formula; symmetry; case; theory; result
(110) ordered W0.5Mo0.5Ge2 surface; P4/mmm, No. 123; thickness t = 9.3 Å; vdW-DF3-opt1; workfunction 4.59 eV
Rh5TiZn2; I4/mmm, No. 139; neutral Ti on the Zn site (TiZn), cell size N_atoms = 32; DFT (r2SCAN); "average outward displacement of the defect's nearest neighbors -0.001 Å; maximum atomic displacement in the host lattice 0.038 Å"